With r2SCAN, we obtain for Hf4NbN5 (space group I4/m) a magnetic moment of 0.0 μB per atom.

Calculations on Mg$_{6}$Pd$_{3}$Sn (space group P4/mmm) with r2SCAN yield a formation enthalpy of -0.4 eV per atom.